First-principles data

With r²SCAN+rVV10, we obtain for trigonal InMg<sub>3</sub>LiTe<sub>4</sub> (P3m1) a ρ<sub>calc</sub> of 4.12 g/cm³ and an energy of cohesion of 3.07 eV/atom.